With r2SCAN meta-GGA, we obtain for Na2TlRhO4 (#10) an O 2p electron count per atom (filled states) of 5.0 and an occupied O 2p band center relative to the valence band maximum of -3.52 eV.

Calculations on Y8P3NS4 (R-3m) with r2SCAN meta-GGA yield an Y 4d electron count per atom (filled states) of 1.9, a DOS-weighted average of E − E_F over occupied Y 4d states of -3.60 eV, a P 3p electron count per atom (filled states) of 3.9, a DOS-weighted average of E − E_F over occupied P 3p states of -3.40 eV, a N 2p electron count per atom (filled states) of 4.2 and a DOS-weighted average of E − E_F over occupied N 2p states of -3.62 eV.

Calculations on Ca2Au7Zn (#115) with r2SCAN meta-GGA yield an Au 5d electron count per atom (filled states) of 9.8, a DOS-weighted average of E − E_F over occupied Au 5d states of -4.54 eV, a Zn 3d electron count per atom (filled states) of 10 and a DOS-weighted average of E − E_F over occupied Zn 3d states of -7.53 eV.

Calculations on Sr8AsP3Br4 (R-3m) with r2SCAN+rVV10 yield an As 4s electron count per atom (filled states) of 1.8, an occupied As 4s band center relative to the valence band maximum of -8.69 eV, an As 4p electron count per atom (filled states) of 5.0, an occupied As 4p band center relative to the valence band maximum of -0.54 eV, a P 3p electron count per atom (filled states) of 5.0 and an occupied P 3p band center relative to the valence band maximum of -0.62 eV.